DFT results

When MnCoLiAu6 (space group Cm) is calculated with r2SCAN, the magnetic moment is 0.73 μB/atom.